Simulation summary

| formula | symmetry | case | functional | remark | result |
|---|---|---|---|---|---|
| reaction of adsorbed PtF6 with adsorbed SiH3 to give adsorbed PtF5 and SiH3F on silicon-terminated PtSi(011) (lattice constants b < a < c) | - | - | harmonic transition-state theory on r2SCAN+rVV10//rev-vdW-DF2 | the same calculation in rev-vdW-DF2 missed its lab check on barriers; no saddle, as the path falls straight to the products; further bonds break past the saddle | log10 of the forward rate constant in site⁻¹ s⁻¹ at 200 °C and unit coverages 7.4; log10 of the forward rate constant in site⁻¹ s⁻¹ at 300 °C and unit coverages 8.2; log10 of the forward rate constant in site⁻¹ s⁻¹ at 400 °C and unit coverages 8.7; common logarithm of the rate constant of the back reaction in s⁻¹ per site, at 300 °C and unit coverages -2.0 |
| Si(CH3)3* → Si(CH3)2* + CH3* on Mo(110) | - | - | harmonic transition-state theory on optB88-vdW//rev-vdW-DF2 | the same calculation in rev-vdW-DF2 missed its lab check on barriers | log10(k_1/s⁻¹), forward step, T = 200 °C 7.3; log10(k_1/s⁻¹), forward step, T = 300 °C 8.3; log10(k_1/s⁻¹), forward step, T = 400 °C 8.9; common logarithm of the rate constant of the back reaction in s⁻¹ per site, at 300 °C and unit coverages 4.7 |
| TS of the oxidative addition RhCl(PF3)(g) + CH4(g) → RhH(CH3)Cl(PF3)(g) | - | along the singlet reaction coordinate | ωB97X-D3(BJ) | - | breaking carbon–hydrogen bond distance 1.47 Å; Mayer bond index of the breaking C···H bond 0.36; Rh-C distance (forming bond) 2.11 Å; BO_Mayer(Rh–C) of the forming bond 0.75; Rh-H distance (forming bond) 1.54 Å; BO_Mayer(Rh–H) of the forming bond 0.67 |
| rearranged F-containing amorphous HfO2 after adsorption of 6.7 HF/nm² | - | reaction HF(g) → HF(surface, split or whole), simulation cell with a 1.20 nm² cross-section parallel to the surface | HSE06//r2SCAN+rVV10 | not checked against measurements; a rebuilt layer, which a real surface needn't reach; one patch of a glass that a learned potential made | cumulative average reaction energy up to this coverage, starting from zero -1.02 eV; mean ΔE_rxn from 5.0 nm⁻² up to this coverage -0.96 eV |
| Σ19 (331)[1-10] symmetric tilt grain boundary in fcc Ir | - | - | PBEsol + Landauer transport | the same calculation in r2SCAN missed its lab check | specific resistance 0.639 fΩ m²; mean electron reflectance 56.1 %; Landauer conductance per unit area 0.8790 ×10¹⁵ S/m² |
| an extra Zn atom in organosilicate glass (SiCOH) with one methyl group to three Si | - | charge +1, Fermi level at mid-gap, mean over cells' lowest sites | DFT (r2SCAN) | not checked against measurements; the glass is a bond-switching model | solution energy relative to bulk Zn 2.42 eV; formation energy with μ_Zn set to the energy of an isolated Zn atom 0.95 eV |
| am-InGaZnO4 | - | O atom (bonded to 1 In, 1 Ga and 1 Zn at 1.82 to 2.10 Å), quenched, defect-free, sample ID 6 | HSE06 on r2SCAN geometries | such values missed their lab check; a learned potential made the glass | oxygen-17 quadrupolar coupling C_Q -3.36 MHz |
| gas-phase oxidative addition Rh(MeCp) + HI → RhH(MeCp)I | - | - | PBE0-D3(BJ)//ωB97X-D3(BJ) | the same calculation in ωB97M-V missed its lab check on activation energies | enthalpic barrier at 298 K from infinitely separated reactants along the triplet reaction path -74.1 kJ mol⁻¹ |
| an adlayer of atomic Si on Si-terminated hexagonal MoSi2(10-11) | - | 1.07 nm² cell | optB88-vdW//rev-vdW-DF2 | not checked against measurements; at best metastable in rev-vdW-DF2 | mean energy of formation per adsorbate from SiH4(g) and H2(g) at 16.9 per nm² 0.10 eV |
| clean alpha-phase Al2O3(0001) substrate after SiCl4 adsorption | - | non-dissociative adsorption, θ = 0.73 nm⁻² | RPA+rSE@PBEsol//r2SCAN+rVV10 | not checked against measurements; at best metastable, as a reacted form is lower in r2SCAN+rVV10 | adsorption energy (negative if bound) -0.66 eV |
| one Li atom on freestanding single-layer graphene hosting a DV(555-777) defect | - | - | r2SCAN+rVV10 | not checked against measurements | through-sheet diffusion barrier from where the atom lands 2.83 eV |
| Li13Sn5 | No. 164 | DFT-r2SCAN optimised crystal structure | r2SCAN + Boltzmann transport with a constant mean free path | this method missed its lab check; so anisotropic that a polycrystal's value can lie far from the mean | ordinary Hall coefficient for B ∥ a and ω_cτ ≪ 1 at 295 K (R_H < 0 for electrons) 4.92 ×10⁻¹⁰ m³/C; low-field ordinary Hall coefficient R_H at 295 K for B ∥ c 2.51 ×10⁻¹⁰ m³/C; directionally averaged low-field Hall coefficient R_0 at T = 295 K 4.12 ×10⁻¹⁰ m³/C |
| zinc-blende ZnSe | F-43m | Au on Zn's site, in the growth that favours it most, with chemical potentials relative to the elements of 0 eV for Au and -1.44 eV for Zn | r2SCAN with HSE06 band edges | not checked against measurements | E_form at the VBM (q = -1) 2.19 eV; energy of defect formation with the Fermi level at the gap centre 0.97 eV |
| 2H-tungsten(IV) sulfide | - | Gd dopant on a W site, at the chemical-potential limit giving the lowest formation energy, Δμ(Gd) = -6.14 eV, Δμ(W) = -2.74 eV (elemental references) | r2SCAN+rVV10 with HSE06 band edges | the guest's 4f shell is frozen; not checked against measurements | E_form at the VBM (q = 0) 4.32 eV; E_form at the VBM (q = -2) 5.42 eV; E_form at the VBM (q = -3) 6.93 eV |
| the gas-phase insertion Zn(CH3)2 + SiF2 → Zn(SiF2CH3)(CH3) | - | - | ωB97X-D3(BJ) | - | activation entropy at 298 K and 1 bar relative to the separated reactants on the singlet surface -156.8 J/(mol K); ΔZPE‡ (singlet, relative to separated reactants) 4.6 kJ mol⁻¹ |
| dissociative electron attachment to gas-phase IrF2Cl yielding F⁻ and IrFCl | - | - | B2GP-PLYP-D3(BJ)//ωB97X-D3(BJ) | not checked against measurements | thermodynamic threshold energy at 0 K -0.08 eV |
| tBuNH2 adsorbed on α-cristobalite SiO2(101) with 4.9 single silanols per nm² | - | non-dissociative adsorption, θ = 0.61 nm⁻² | r2SCAN+rVV10 | - | Bader net charge on the adsorbed molecule or its fragments 0.12 e; adsorption-induced vacuum level shift -0.44 eV |
| transition state of the gas-phase ligand exchange MoH2Cp2 + BCl3 → MoHCp2Cl + BHCl2 | - | along the singlet reaction coordinate | ωB97X-D3(BJ) | - | magnitude of the imaginary vibrational frequency 278 1/cm; Hirshfeld charge of the first reactant fragment 0.54 e |
| gas-phase reaction TeH(OSiMe3) → Te + SiMe3(OH) | - | - | transition-state theory on PBE0-D3(BJ) | not checked against measurements; the products need a change of spin | log10 k∞ (s⁻¹) at 200 °C -5.3; log10 k∞ (s⁻¹) at 300 °C -2.1; log10 k∞ (s⁻¹) at 400 °C 0.2 |
| the gas-phase dissociative ionization e⁻ + Ru(CO)3(NH3) → Ru(CO)2(NH3)⁺ + CO + 2 e⁻ | - | - | B2GP-PLYP-D3(BJ)//ωB97X-D3(BJ) | not checked against measurements | thermodynamic threshold energy at 0 K 8.78 eV |
| B19 WIr | Pmma | averaged over orientations, single crystal with fully diffuse surfaces | r2SCAN with spin–orbit coupling + a Boltzmann size-effect model | not checked against measurements; its bulk resistivity comes from a calculation that missed its lab check | film resistivity ρ at t = 5 nm, T = 295 K 23.1 micro-ohm cm; film resistivity ρ at t = 10 nm, T = 295 K 18.6 micro-ohm cm; film resistivity ρ at t = 20 nm, T = 295 K 16.2 micro-ohm cm; film resistivity ρ at t = 50 nm, T = 295 K 14.9 micro-ohm cm |
| Al-terminated θ-CuAl2(110) / 11 atomic planes of Ta-terminated rock-salt TaN(111) / Al-terminated θ-CuAl2(110) junction | - | bottom-up layer order, 3:7:3 surface meshes in the common cell, largest strain 2.1%, in-plane misorientation of close-packed rows 17° between layers 1 and 2 and 17° between layers 2 and 3 | DFT (r2SCAN) | an idealized interface; a lower structure may exist | CuAl2/TaN interfacial spacing (CuAl2 underneath) 2.26 Å; shortest Al-N distance across the bottom TaN/CuAl2 interface 3.53 Å; shortest Al-Ta distance across the bottom TaN/CuAl2 interface 2.76 Å; shortest Cu-N distance across the bottom TaN/CuAl2 interface 3.30 Å; shortest Cu-Ta distance across the bottom TaN/CuAl2 interface 2.54 Å |
| the reaction SiH3F* → SiH3* + F* on Si-terminated MnP-type RhSi(011) (axes b < a < c) | - | - | RPBE//rev-vdW-DF2 | not checked against measurements | ΔE_r (each adsorbed species calculated separately) -0.89 eV |
| the aqueous cleavage of the Si-Si bond of SiH2(OH)-SiH2OH (a cluster model of silicon) by water | - | 3 further explicit waters, in pure water, associative path | ωB97M-V/SMD//B3LYP-D4 | this method missed its lab check; the change with temperature is unreliable | ΔG‡ at 80 °C (maximum rise in G from the reactants or any prior minimum) 117.1 kJ mol⁻¹; log₁₀(k_TST/s⁻¹) per bond (pure H₂O, 80 °C) -4.4; ΔG‡ at 160 °C (maximum rise in G from the reactants or any prior minimum) 130.9 kJ mol⁻¹; log₁₀(k_TST/s⁻¹) per bond (pure H₂O, 160 °C) -2.8 |
| the reaction SiIN(CH3)2* → SiN(CH3)2* + I* on Si-terminated C54-TiSi2(111) | - | - | harmonic transition-state theory on RPBE//rev-vdW-DF2 | - | log10(k_1/s⁻¹), forward step, T = 200 °C 11.2; log10(k_1/s⁻¹), forward step, T = 300 °C 11.6; log10(k_1/s⁻¹), forward step, T = 400 °C 12.0; common logarithm of the rate constant of the back reaction in s⁻¹ per site, at 300 °C and unit coverages 10.8 |
| I adlayer on the Si-terminated Mo5Si3(110) surface | - | 1.01 nm² of surface per periodic cell | rev-vdW-DF2 | - | work function of the adsorbate-covered surface at 7.0 per nm² 4.91 eV; adsorbate Bader charge, averaged over the adlayer, at 7.0 adsorbates/nm² -0.31 e; work function of the adsorbate-covered surface at 8.0 per nm² 4.89 eV; adsorbate Bader charge, averaged over the adlayer, at 8.0 adsorbates/nm² -0.30 e; work function of the adsorbate-covered surface at 9.0 per nm² 5.22 eV; adsorbate Bader charge, averaged over the adlayer, at 9.0 adsorbates/nm² -0.26 e |
| reactant complex of the gas-phase ligand exchange Cu(acac)2 + Zn(C2H5)2 → Cu(C2H5)(acac) + Zn(C2H5)(acac) | - | doublet; acac: acetylacetonate | r2SCAN-D4//ωB97X-D3(BJ) | not checked against measurements | enthalpy at 298 K with respect to the infinitely separated reactants -66.7 kJ mol⁻¹ |
| amorphous oxide with a metal composition of In:Ga:Zn = 3:1:2 | - | O atom (bonded to 2 In and 1 Ga; 3.85 Å from the defect) at interstitial H (charge +1; as a hydroxyl; nearest metals Ga at 2.7 Å, In at 2.8 Å, In at 2.8 Å, In at 2.8 Å and Zn at 2.9 Å) | DFT (r2SCAN) | such values missed their lab check; a learned potential made the glass; includes a lasting rearrangement of the glass | oxygen-17 quadrupolar coupling C_Q 3.83 MHz; quadrupolar asymmetry parameter η_Q 0.87 |
| amorphous In-Ga-Zn oxide (In:Ga:Zn = 2:1:2) | - | In atom (bonded to 4 O and 1 H; to 5 O without the defect; 2.06 Å from the defect) at interstitial H (charge -1; as H on metal; nearest metals Zn at 1.6 Å, In at 2.1 Å, Zn at 2.5 Å, Ga at 2.5 Å and Zn at 3.2 Å) | DFT (r2SCAN) | not checked against measurements; a learned potential made the glass; usually not the lowest form at this charge; includes a lasting rearrangement of the glass; without the cell's charged background, about 0.2 eV higher per unit of positive charge; with the core hole its sign may differ | initial-state ΔBE(In 1s) vs. the In mean in the defect-free film -0.28 eV; defect-induced initial-state shift in the In 1s binding energy of the same atom 0.23 eV |
| intermediate in the gas-phase ligand-exchange reaction Ga(CH3)3 + AlI3 → Ga(CH3)2I + Al(CH3)I2 | - | singlet, with both the reactant and the product bonds | r2SCAN-D4//ωB97X-D3(BJ) | not checked against measurements | enthalpy at 298 K with respect to the infinitely separated reactants -90.2 kJ mol⁻¹ |
| SrTiO3 with the perovskite structure | - | biaxially strained (110) film, ε = -1%, Cm structure, pseudocubic axes a_pc ≤ b_pc | DFT (PBEsol) | not checked against measurements; functionals disagree on whether it's polar; its symmetry isn't settled; omits the quantum motion that keeps real SrTiO3 non-polar | mean polar off-centring of titanium along the a axis 0.039 Å; polar displacement parallel to b averaged over titanium sites 0.032 Å; mean Ti polar displacement along the c axis 0.000 Å |
| Pca2_1 ZrO2:(Gd,Ge) with 12.5% Gd and 6.25% Ge on the cation sublattice and 3.12% charge-compensating V_O on the O sublattice | - | unstressed, one Zr26Gd4Ge2O62 special quasi-random structure, single-domain, long axis labelled 1, positive 3 along the polarization relative to the fluorite parent phase | DFT (PBEsol) | not checked against measurements; the polar phase is strongly distorted; functionals disagree widely | 33 component of the piezoelectric stress tensor e -0.74 C/m² |